Computed values

rhombohedral CrCuS2 (11-20) (R3m), 5.2 Å film by r2SCAN meta-GGA => largest spin moment on one atom 3.023 μB
cubic K3CsCl4 (Pm-3m), neutral Vac(K) defect, 32-atom cell, from the pure elements by PBE+D3 (remark: doubtful: it includes the strain energy of another functional's geometry) => formation energy 5.2 eV
trigonal Al2NbTi3C2 (P3m1), neutral Vac(Al) defect (next to 6 Al, 3 Nb and 3 Ti), 32-atom cell by DFT-LDA => mean outward shift of the defect site's first shell of neighbours -0.003 Å, largest shift of a host atom 0.055 Å
trigonal PbSn2Cs3Br9 (P-3m1) by HSE06 hybrid DFT (remark: doubtful: it includes the strain energy of another functional's geometry) => energy of mixing from CsPbBr3 and CsSnBr3 in the Pm-3m structure 0.139 meV/atom
Ga2PSb (P3m1), Mg substituting for Ga (next to 3 P and 1 Sb), 1 in 18 by BLYP => density of states within about 0.4 eV of the Fermi level 0.110 states/eV per atom
rhombohedral ZrCdN2 (R-3m), neutral Cd(Zr) defect, 28-atom cell by GGA-PBEsol => calculated widest gap near the Fermi level 1.827 eV, calculated gap between filled and empty levels 0.000 eV
rhombohedral BiSbSeTe2 (R3m), nanosheet, 1 layer by LDA (VWN) => calculated smallest direct gap 1.207 eV
cubic Na (001) (Pm-3n), 14.1 Å film by r2SCAN meta-GGA => work function 2.6 eV; vs expt.: Na (phase not stated): work function 2.75 eV (polycrystal or average over low-index faces)
eta-Sn4Au (001) (Ccce), 9.7 Å film by GGA-PBE => density of states within about 0.2 eV of the Fermi level 0.437 states/eV per atom
trigonal Cd2SeTe (11-20) (P3m1), 4.5 Å film by revPBE => surface energy 0.1 J/m²
rhombohedral FeMnP2Te6 (R3), nanosheet, 2 layers by HSEsol => calculated band gap 0.0 eV
alpha-MgH2 (P42/mnm), In substituting for Mg, 1 in 16 by r2SCAN meta-GGA (remark: doubtful: the moment doesn't fit the electron count, so bands are partly filled on this k-mesh) => net spin moment of the cell 0.556 μB, largest spin moment on one atom 0.158 μB